DFT results

Calculations on the (001) surface of Ca2AlMoO6 (space group P21/c) (ending in Ca2O2 over 2 O, from the bulk band edges) with HSE06 yield an ionization potential (IP) of 3.16 eV.
With r2SCAN+rVV10, we obtain for the (100) surface of Sr3AlAs3 (space group Cmce) (ending in 2 Sr over 2 As) a surface energy γ of 0.59 J/m².
Calculations on the (Va_Ti + Va_O) complex in anatase (TiO2) with r2SCAN (remark: the host may rearrange around v_O–v_Ti(+1)) yield a transition level ε(+1/-2) measured from the VBM of 0.89 eV.
With HSE06, we obtain for Fe migration by the interstitial mechanism in SiC (4H, charge +2) (remark: At the highest saddle the closed shell isn't the lowest electronic state; If the spin changes on the way, to 4 unpaired electrons, the barrier in r2SCAN could be as low as 2.48 eV; If the spin changes on the way, to 4 unpaired electrons, the barrier in HSE06 could be as low as 2.27 eV; If the spin changes on the way, to 2 unpaired electrons, the barrier in r2SCAN in the smaller cell could be as low as 2.63 eV; this method missed its lab check) an energy barrier for diffusion within the (0 0 1) plane of 3.42 eV.
With r2SCAN, we obtain for Eu2Cu(SO4)2(TeO3)2 (space group P-1) an E_form of -1.82 eV per atom.
Calculations on a (110)-oriented surface of antiperovskite Yb3SnO (outermost layer half a plane of Yb, subsurface YbSnO) with r2SCAN yield a surface energy γ of 1.16 J/m².
With HSE06, we obtain for the (Te_P + O_P) complex in zinc-blende GaP (space group F-43m) a metastable transition level ε(+2/+1) measured from the VBM of 1.12 eV and a metastable transition level ε(+2/+1) measured down from the CBM of 1.12 eV.
Calculations on a (11-20)-oriented surface of β-Si3N4 (outermost layer half a plane of N, subsurface Si, from the bulk band edges) with r2SCAN yield an E_vac − E_CBM of 1.06 eV. Experimentally, Si3N4 (amorphous) has an electron affinity of 2.1 eV.
With r2SCAN, we obtain for beta-BaB4O7 an average volume per atom of 8.9 Å³ per atom.
Calculations on Li_i in Pd3P2S8 (space group P-3m1) (at the chemical potential limit most favorable to the defect) with r2SCAN+rVV10 with HSE06 band edges (remark: further charges may be stable) yield a formation energy for EF in the middle of the band gap of 0.83 eV.
With r2SCAN, we obtain for a (11-20)-oriented surface of Ba2LaRuO6 (space group R-3) (outermost layer half a plane of O, subsurface O) an atom-projected moment m of the Ru atoms closest to the surface of 1.37 μB.
Calculations on a disordered solid solution of LaV0.5Sc0.5O3 (space group Pnma) with r2SCAN+U yield an energy of mixing of 7.1 meV per atom, a mixing enthalpy interaction parameter of 0.143 eV per shared site, a net spin magnetic moment per atom of 0.00 μ_B/atom, a mass density of 6.12 g/cm³ and a deviation from Vegard's law, (V − V_Vegard)/V_Vegard of 0.2 %.